First-principles data

tetratitanium heptaoxide (P-1); rev-vdW-DF2; magnetic moment: 0.07 Bohr magnetons per atom
PrNi5 (P6/mmm); r²SCANh (remark: 4f moments left out); magnetic moment: 0.37 Bohr magnetons per atom
MAX-phase V2GeC; rev-vdW-DF2; magnetic moment: 0.00 Bohr magnetons per atom
millerite (NiS) (R3m); B3LYP; magnetic moment: 0.02 Bohr magnetons per atom
europous oxide (Fm-3m); HSEsol; magnetic moment: 3.50 Bohr magnetons per atom [experiment: saturation moment per atom = 3.5 μB (NaCl type, 0 K)]
A-type dicerium trioxide; r²SCAN+D3 (remark: in its own antiferromagnetic order); magnetic moment: 0.00 Bohr magnetons per atom
scacchite (manganous chloride); MS2 (remark: in its own antiferromagnetic order); magnetic moment: 0.00 Bohr magnetons per atom
CuSO4 (Pnma); DFT-PBE (remark: in its own antiferromagnetic order); magnetic moment: 0.00 Bohr magnetons per atom
BaY2CuO5 (Pnma); r²SCAN0 (remark: in its own antiferromagnetic order); magnetic moment: 0.00 Bohr magnetons per atom
GdPdBi (F-43m); r²SCAN+D4 (remark: in its own antiferromagnetic order); magnetic moment: 0.00 Bohr magnetons per atom
ilmenite (iron titanium trioxide); RPBE; magnetic moment: 0.80 Bohr magnetons per atom
La3S4 (I-43d); PBE0; magnetic moment: 0.00 Bohr magnetons per atom